DFT results

With HSE06 + SOC, we obtain for electrons in AgIn(SO4)2 [C2/m] a (S²σ/τ)_max at T = 300 K of 3.0 ×10¹⁰ W/(m K² s), a (S²σ/τ)_max at T = 600 K of 8.2 ×10¹⁰ W/(m K² s) and a (S²σ/τ)_max at T = 900 K of 15 ×10¹⁰ W/(m K² s).